Calculated properties

Ga2Sc5Ge2 in Cmce, #64
functional: r²SCAN
reflectance (λ = 450 nm): 42 %
reflectance (λ = 550 nm): 43 %
reflectance (λ = 633 nm): 50 %
reflectance (λ = 650 nm): 50 %

CoFe6 in R-3, #148
functional: r²SCAN
reflectance (λ = 450 nm): 51 %
reflectance (λ = 550 nm): 53 %
reflectance (λ = 633 nm): 55 %
reflectance (λ = 650 nm): 55 %

SnSc3 in I4/mmm, #139
functional: r²SCAN
reflectance (λ = 450 nm): 45 %
reflectance (λ = 550 nm): 52 %
reflectance (λ = 633 nm): 51 %
reflectance (λ = 650 nm): 51 %

V2MnCo3Ga2 in Pn-3m
functional: r²SCAN
reflectance (λ = 450 nm): 61 %
reflectance (λ = 550 nm): 61 %
reflectance (λ = 633 nm): 53 %
reflectance (λ = 650 nm): 53 %

MgSr3O in Pm-3m, #221
functional: r2SCAN+rVV10
reflectance (λ = 450 nm): 45 %
reflectance (λ = 550 nm): 36 %
reflectance (λ = 633 nm): 37 %
reflectance (λ = 650 nm): 37 %

Y3Ir2Ga7 in Cmmm
functional: r²SCAN
reflectance (λ = 450 nm): 50 %
reflectance (λ = 550 nm): 59 %
reflectance (λ = 633 nm): 59 %
reflectance (λ = 650 nm): 59 %

Pt2Mg9La in I4_1/amd, #141
functional: r²SCAN
reflectance (λ = 450 nm): 60 %
reflectance (λ = 550 nm): 67 %
reflectance (λ = 633 nm): 70 %
reflectance (λ = 650 nm): 71 %

Al4CuCa in Cmcm, #63
functional: r²SCAN
reflectance (λ = 450 nm): 67 %
reflectance (λ = 550 nm): 65 %
reflectance (λ = 633 nm): 63 %
reflectance (λ = 650 nm): 63 %

Sn3In4Ba2Ge in P-4m2, #115
functional: r²SCAN
reflectance (λ = 450 nm): 63 %
reflectance (λ = 550 nm): 59 %
reflectance (λ = 633 nm): 56 %
reflectance (λ = 650 nm): 56 %

Ir3TiY2Si4 in P-4m2, #115
functional: r²SCAN
reflectance (λ = 450 nm): 44 %
reflectance (λ = 550 nm): 47 %
reflectance (λ = 633 nm): 56 %
reflectance (λ = 650 nm): 57 %

SnMg2LaSi in I4mm, #107
functional: r²SCAN
reflectance (λ = 450 nm): 48 %
reflectance (λ = 550 nm): 50 %
reflectance (λ = 633 nm): 54 %
reflectance (λ = 650 nm): 54 %

Y2NbIr4Ge3 in P-4m2
functional: r²SCAN
reflectance (λ = 450 nm): 47 %
reflectance (λ = 550 nm): 43 %
reflectance (λ = 633 nm): 44 %
reflectance (λ = 650 nm): 45 %

RuCoLaO6 in P312, #149
functional: r2SCAN+U
reflectance (λ = 450 nm): 22 %
reflectance (λ = 550 nm): 19 %
reflectance (λ = 633 nm): 32 %
reflectance (λ = 650 nm): 33 %

InWRh2 in P4/mmm, #123
functional: r²SCAN
reflectance (λ = 450 nm): 53 %
reflectance (λ = 550 nm): 57 %
reflectance (λ = 633 nm): 61 %
reflectance (λ = 650 nm): 62 %

Ga2PtPdBa in I-4m2, #119
functional: r²SCAN
reflectance (λ = 450 nm): 32 %
reflectance (λ = 550 nm): 59 %
reflectance (λ = 633 nm): 63 %
reflectance (λ = 650 nm): 64 %

Al2ZnCr in I4/mmm, #139
functional: r²SCAN
reflectance (λ = 450 nm): 61 %
reflectance (λ = 550 nm): 56 %
reflectance (λ = 633 nm): 54 %
reflectance (λ = 650 nm): 53 %